Computed values

With r2SCAN+rVV10 with HSE06 band edges, we obtain for R-3c InF3(10-14) on Ia-3 Dy2O3(110) (remark: 4f levels left out) a hole barrier from InF<sub>3</sub> into Dy<sub>2</sub>O<sub>3</sub> of -2.89 eV and an electron barrier from Dy<sub>2</sub>O<sub>3</sub> into InF<sub>3</sub> of -1.95 eV. With r2SCAN+rVV10 with HSE06 band edges, we obtain for the cubic zinc aluminate (111)/hexagonal molybdenum diselenide (0001) heterojunction a hole barrier from ZnAl<sub>2</sub>O<sub>4</sub> into MoSe<sub>2</sub> of -0.301 eV and an electron barrier from MoSe<sub>2</sub> into ZnAl<sub>2</sub>O<sub>4</sub> of 4.34 eV.